First-principles data

Compound; Space group; System; Theory; Remark; Electron capture cross section by direct multiphonon emission at 300 K for the defect in charge state +1 [cm²]
monoclinic HfO2; P21/c; interstitial Co, net spin 2 μB at charge +1 and 1 μB at charge 0, in a metastable form at charge +1; DD-r²SCAN + one-dimensional multiphonon theory with HSE06 coupling; "near or past the s-wave limit, so it only shows fast capture; such values missed their lab check badly, and real capture can be far faster"; 1.6e-13